Calculated properties

Task: estimate the LDA (CP2K, on a learned potential's structure, mesh ang: 28, transmission mesh ang: 130) result for a Σ3(110) twist grain boundary in Cu.
Answer: grain boundary specific resistivity 0.122 fΩ m²